Computed values

Within DFT (PBEsol), Cd diffusion along the Σ5 (210)[001] symmetric tilt grain boundary in fcc Cu (remark: the same calculation in r2SCAN missed its lab check) is found to have a Q = E_f + Em along [001] (E_f = 0 if no defect must form) of 1.38 eV and a Q = E_f + Em along [1-20] (E_f = 0 if no defect must form) of 1.38 eV.